formula, symmetry, system, theory, elastic stiffness coefficient c13 [GPa], elastic stiffness coefficient c33 [GPa], elastic stiffness coefficient c44 [GPa], polycrystalline Poisson's ratio ν (Hill average), polycrystalline longitudinal elastic wave velocity vl [km s⁻¹], isotropic aggregate VS [km s⁻¹]
calcium gold arsenide (CaAuAs), "P-6m2, No. 187", -, PBEsol, 25.63, 78.74, 20.24, 0.321, 3.675, 1.886
NaAg2AlCl6, R3, -, PBEsol, 24.61, 40.49, 10.22, 0.370, 3.641, 1.653
intermetallic GaCu2Ag, "P4/mmm, No. 123", at the lattice parameters of AuCu2Ag, HSE06, 82.89, 89.07, 59.05, 0.373, 3.685, 1.657
TaCu3, P-6m2, -, PBEsol, 112.2, 269.7, 55.65, 0.386, 4.304, 1.854